Formula	Space group	System	Method	Remark	Result
cyclo[CH(O)CHCHCHCHCH](ads) + O(ads) → cyclo[CCH(O)CHCHCHCH](ads) + OH(ads) on Ru(10-11)	-	-	optB88-vdW//rev-vdW-DF2	the same calculation in rev-vdW-DF2 missed its lab check	E_a relative to separately adsorbed reactants 1.64 eV
silicon	Fd-3m, cubic	ordered alloy formed by replacing 1 out of every 16 Si atoms with Sb, charge-neutral Si15Sb cell with F-43m symmetry, sheared on the (111) plane in the [11-2] direction, remaining stresses relaxed to zero	RPBE	not checked against measurements; another distortion may set in much earlier; earlier instabilities weren't tested	ideal shear strength (first maximum of the true stress) 6.60 GPa; γ_eng at τ_peak 31.5 %; change in ideal shear strength relative to the pure host -15.4 %
polar orthorhombic Pca2₁ HfO2 with an O vacancy at the 180° domain wall on (100)	-	with the tetragonal pattern reversed and the polar layers in register, charge +1, defect at (0.25, 0.75, 0.25) of the non-polar parent's cell, 3-fold O site, one defect per 51 Å² of wall, wall moving with oxygen crossing the cation plane	r²SCAN+rVV10	not checked against measurements	activation energy for motion of an equal area of pristine domain wall 0.097 eV
amorphous SiO2 with 4.1 F per nm²	-	reaction aniline → NHPh* + H* (by N-H scission, opening one of the surface's Si-O bonds), 1.45 nm² cell, gas at 10 Pa	transition-state theory on rev-vdW-DF2//r²SCAN+rVV10	this method missed its lab check on sticking probabilities; one patch of a glass that a learned potential made; the product can fall back, so it assumes a further step that takes 1 s; the slab has a lower form; with estimated vibrations	log10 of net reaction events per site per second at 150 °C, disregarding competing reactions -11.7; log10 of net reaction events per site per second at 250 °C, disregarding competing reactions -12.2; log10 of net reaction events per site per second at 350 °C, disregarding competing reactions -12.5; log10 of net reaction events per site per second at 450 °C, disregarding competing reactions -12.7
clean amorphous InGaZnO4 surface	-	surface Ga atom (bonded to 4 O, and to O of the adsorbate; 1.6 Å below the adsorbate-free surface's top heavy atom) beside reacted H2O (split into OH (on Ga and In) and H (on O)), surface coverage 0.86 nm⁻²	r²SCAN ΔSCF on r²SCAN+rVV10 geometries	its lab check passed, but had no case like this; one small patch, and a learned potential made the glass; other products may be lower	Ga 2p3/2 BE shift from the substrate signal 1.03 eV; Ga 2p3/2 initial-state shift vs. the substrate line 0.68 eV; final-state component of the Ga 2p3/2 CLS (referenced to the substrate line) 0.35 eV
NH2/NH-terminated amorphous Si3N4 (4.3 NH2/nm², 4.3 NH/nm²)	-	reaction [C2H3O2]* + MoO2Br2 → Br* + [C2H3O2]MoO2Br at a full inhibitor layer of acetic acid (bound by AcOH + NH2* → C2H3O2* + NH3; 4.3 per nm²), at a gas pressure of 10 Pa, in a 1.16 nm² simulation cell	transition-state theory on r²SCAN+rVV10	not checked against measurements; from a constrained structure, not a true saddle; its edge-sharing tetrahedra may be unusually reactive; one patch of a glass that a learned potential made; the separated products may be too high; the slab has a lower form; with estimated vibrations	log10 of net reaction events per site per second at 250 °C, disregarding competing reactions -14.5; log10 of net reaction events per site per second at 400 °C, disregarding competing reactions -11.4; log10 of net reaction events per site per second at 550 °C, disregarding competing reactions -9.4
hexagonal BaPdAs	P-6m2, hexagonal	structure optimized with r2SCAN	PBEsol + Boltzmann transport with a constant mean free path	the same calculation in r2SCAN missed its lab check; without dispersion, so weakly bound layers or chains may lie too far apart; so anisotropic that a polycrystal's value can lie far from the mean	apparent Hall density at T = 295 K based on the magnitude of the average R_H 0.937 ×10²² cm⁻³; Hall mobility at 295 K divided by the mean free path in nm 3.78 cm²/(V s)